We ran HSE06 hybrid DFT on orthorhombic BaSi2 (space group Pnma) (-3% uniaxial strain along [010]) and found that its computed band gap is 1.37 eV. Measurements on unstrained BaSi2 (orthorhombic BaSi2 type, Pnma) find a band gap of 1.3 eV (300 K, indirect). We ran HSE03 on Cr4Pd (space group Fmmm, no. 69) (on the lattice of V4Pd) and found that its computed band gap is 0.00 eV. When HgZnSe2 (space group I-42d) is calculated with GW (G0W0 from r²SCAN), the computed band gap is 0.84 eV. When Ta2WNbC4 (space group Cmmm, no. 65) is calculated with HSE06 hybrid DFT, the computed band gap is 0.00 eV. When W2TaVC2 (space group Cm, no. 8) is calculated with MS-PBEl, the computed band gap is 0.00 eV. We ran HSE06+D3(BJ) on ordered Hf0.25Zr0.75S0.75Se1.25 (space group P3m1, no. 156) and found that its computed band gap is 0.77 eV. We ran mTASK on rhombohedral BiAlO3 (space group R3c, no. 161) and found that its computed band gap is 4.22 eV. We ran BEEF-vdW on TiSiO4 (space group P2/c, no. 13) and found that its computed band gap is 2.24 eV. We ran HISS on NbAu (space group Cmme, no. 67) and found that its computed band gap is 0.00 eV. We ran HSE06 hybrid DFT on RhNiCu2 (space group Pmm2, no. 25) and found that its computed band gap is 0.00 eV. We ran MS0 on Ti3Si5 (space group P-62m, no. 189) and found that its computed band gap is 0.00 eV. When Sc2ZnIn (space group P4/mmm) is calculated with HSE12s, the computed band gap is 0.00 eV.